First-principles data

Compound & Symmetry & Method & Remark & Phonon cut-off frequency ν_max [1/cm] \\
\hline
Ca2RhTiO6 & P21/c & r²SCAN & may be too low, without LO-TO splitting & 770 \\